Simulation summary

Nb14RuV (space group P4/mmm, No. 123) was studied in r²SCAN, where its electric field gradient Vzz at V equals 0.19 ×10²¹ V/m², its EFG asymmetry parameter η at the V site equals 0.00, its modulus of the vanadium nuclear quadrupole coupling e²Qq/h equals 0.244 MHz, its highest ν_NQR(V) equals 0.052 MHz, its electric field gradient Vzz at Ru equals 1.82 ×10²¹ V/m² and its EFG asymmetry parameter η at the Ru site equals 0.00.

Cl6CsKZr (space group P-31c, No. 163) was studied in r²SCAN+rVV10, where its atomic volume equals 35.5 Å3/atom.

CuHf2Zn (space group Fm-3m, No. 225) was studied in r²SCAN, where its on-site magnetic moment m_Hf equals 0.25 Bohr magnetons and its on-site magnetic moment m_Cu equals 0.07 Bohr magnetons.

C9H18Cu2N7 (space group P-1, No. 2) was studied in r²SCAN+rVV10, where its valence band effective density of states Nv at 300 K equals 3.3e+20 cm⁻³, its ΔE to next VB (same spin) equals 0.00 eV and its magnitude of the VBM offset between spin channels equals 0.15 eV.

Within r²SCAN+U, O6VY3 (space group Cmc21, No. 36) is found to have a C11 of 240 GPa, a C12 of 93.7 GPa, a C13 of 67.0 GPa, a C22 of 266 GPa, a C23 of 49.0 GPa and a C33 of 253 GPa.

Within r²SCAN+rVV10, Co2PdSe6 (space group C2/m, No. 12) is found to have a Drude plasma frequency of 2.94 eV, a Fermi velocity vF (rms) of 4.49 ×10⁵ m/s, an electrical resistivity times electron MFP of 27.2 ×10⁻¹⁶ Ω m², a smallest intraband plasma frequency of 1.73 eV, a largest principal plasma frequency of 3.78 eV and a product of bulk resistivity and mean free path (ρ0λ) along the optimal axis of 16.9 ×10⁻¹⁶ Ω m².

F6InPt (space group C2/m, No. 12) was studied in r²SCAN+rVV10, where its net magnetization equals 0.12 μ_B/atom.

Within r²SCAN, In6MgSc5 (space group Immm, No. 71) is found to have a mean Bader charge on scandium atoms of 1.28 e, a mean Bader charge on magnesium atoms of 1.44 e and a mean Bader charge on indium atoms of -1.31 e.